Nb6BiSb (space group Pm-3), gallium replacing antimony, 1 out of 4; GGA-PBEsol (remark: doubtful); mean density of states in a window of roughly ±0.4 eV centred on EF 0.691 states/eV per atom
W2TiMoO8 (space group Cm), nitrogen replacing oxygen (site 6 of 8), doped with 6.25% nitrogen; GGA-PBEsol; mean density of states in a window of roughly ±0.4 eV centred on EF 0.235 states/eV per atom
Pb4C3Ge (space group P-4m2); LAK (remark: doubtful: the average over energy may be far from the value at the Fermi level itself, and can even change the other way); mean density of states in a window of roughly ±0.4 eV centred on EF 0.201 states/eV per atom
body-centered cubic Mo, substitutional tungsten dopant, 1 out of 32; GGA-PBE; mean density of states in a window of roughly ±0.4 eV centred on EF 0.672 states/eV per atom
Na2CdPb (space group F-43m), neutral lead antisite on the cadmium site, 32-atom simulation cell; r2SCAN meta-GGA; mean density of states in a window of roughly ±0.4 eV centred on EF 0.199 states/eV per atom
Ru2Si (space group Pnma); GGA-PBEsol; mean density of states in a window of roughly ±0.4 eV centred on EF 0.777 states/eV per atom
ordered Ta0.5Nb0.5N (space group Imm2), neutral niobium vacancy defect, 32-atom simulation cell; r2SCAN meta-GGA; mean density of states in a window of roughly ±0.4 eV centred on EF 0.188 states/eV per atom
ordered Sn0.375Ge0.625 (space group Amm2), neutral interstitial copper atom, 32-atom simulation cell; GGA-PBEsol; mean density of states in a window of roughly ±0.4 eV centred on EF 0.170 states/eV per atom
Hf3Zr2C2N3 (space group R3m); GGA-PBE; mean density of states in a window of roughly ±0.4 eV centred on EF 0.244 states/eV per atom
TiWAl6 (space group C2/m), neutral Al vacancy (next to 8 Al, 3 Ti and 1 W), 24-atom cell; GGA-PBE; mean density of states in a window of roughly ±0.4 eV centred on EF 0.402 states/eV per atom
B1 VC, titanium replacing vanadium, doped with 25% titanium; DFT-LDA; mean density of states in a window of roughly ±0.4 eV centred on EF 0.470 states/eV per atom
W2Ti2S5Te3 (space group Cm); PBE+D3(BJ); mean density of states in a window of roughly ±0.4 eV centred on EF 0.549 states/eV per atom
InGaAsSb (space group R3m), Sn substituting for As, 1 in 7; GGA-PBEsol; mean density of states in a window of roughly ±0.4 eV centred on EF 0.140 states/eV per atom
CoCuSn2 (space group P-3m1); r2SCAN meta-GGA; mean density of states in a window of roughly ±0.4 eV centred on EF 0.608 states/eV per atom
siderite (FeCO3) (space group R-3c); GGA-PBE; mean density of states in a window of roughly ±0.4 eV centred on EF 0.590 states/eV per atom; DOS spin polarization near EF -100 %; maximum local spin moment 3.419 μB [experiment: ordered moment 5 μB (calcite type, for Fe, neutron diffraction)]
ordered W0.25Mo0.75N (space group P-3m1), neutral interstitial nitrogen, 32-atom simulation cell; GGA-PBE; mean density of states in a window of roughly ±0.4 eV centred on EF 0.392 states/eV per atom